At the one-shot HSE06 on r2SCAN+rVV10 orbitals and geometries level, a slab model of the orthorhombic Pca21 ZrO2 (001) surface (free-standing, 4 cation layers) (spontaneous polarization along c, positive termination gains 1 F⁻ and negative termination has 1 O swapped for F, both per 27 Å²) (remark: not checked against measurements) shows a surface energy (mean of both faces, relative to the crystal and free HF and H2O at 0 K) of 0.93 J m-2, a total energy referenced to the monoclinic (P21/c) bulk crystal and isolated HF and H2O at T = 0 K of 448.9 meV per cation and a bulk energy difference ΔE, parent phase minus monoclinic (P21/c) phase of 62.4 meV per cation.
According to r2SCAN on r2SCAN+rVV10 geometries, a free-standing (-101) film of 8 cation layers cut from monoclinic (P21/c) Hf0.5Zr0.5O2 (Hf and Zr in alternate planes, with 3 × (O replaced by NH) on each face per 35 Å² cell) (remark: not checked against measurements) has a surface energy (mean of both faces, relative to the crystal and free NH3 and H2O at 0 K) of 2.92 J m-2, a total energy referenced to the monoclinic (P21/c) bulk crystal and isolated NH3 and H2O at T = 0 K of 799.3 meV per cation and a reaction energy relative to the bare film per O replaced by NH, with NH3 consumed and H2O released (negative if favorable) of 1.018 eV.